Computed values

low-cristobalite SiO2 (101) facet carrying trimethylsilyloxy groups at 2.4/nm² and OH at 2.4/nm², O atom (in C2HF3O2; bonded to C, and to Si of the surface) of reacted CF3COOH (turned into C3H4F3O2 (with CH3 from the slab, on Si)), adsorbed at a surface density of 0.61 × 10¹⁴ per cm²
functional: r2SCAN+rVV10
remark: one of several forms of this termination; other products may be lower
r(O-C): 1.40 angstrom
oxygen–silicon bond distance to the surface: 1.66 angstrom
height above the topmost non-hydrogen atom of the adsorbate-free surface: -1.1 angstrom